{"compound": "SiHCl₂ on CoSi(100) with mixed Co/Si termination and an iPr-amd precoverage of 1.3 per nm²", "system": "1.56 nm² cell, iPr-amd: N,N'-diisopropylacetamidinate", "method": "rev-vdW-DF2", "shortest Cl–Co bond length between adsorbate and surface [Å]": 2.48, "shortest Si–Co bond length between adsorbate and surface [Å]": 2.22, "shortest Si_ads–Si_surf distance [Å]": 2.76, "shortest H–Co bond length between adsorbate and surface [Å]": 1.58, "longest Cl-Si bond length in the adsorbate [Å]": 2.27, "intramolecular Si–H bond length of the adsorbed species [Å]": 1.75}